{"formula": "monoclinic Bi2F4O", "sg": "No. 15", "xc": "r2SCAN+rVV10", "rigidity modulus [GPa]": 32, "Young modulus [GPa]": 83}